When a Zn substitutional on Si in β-silicon nitride (neutral defect with 2 unpaired electrons) is calculated with HSE06 (remark: its small supercell probably lowers the symmetry), the distance from Zn to N (the 2 nearest N) is 1.89 Å, the distance from Zn to N (the 3rd nearest N) is 1.95 Å and the distance from Zn to N (the 4th nearest N) is 1.99 Å.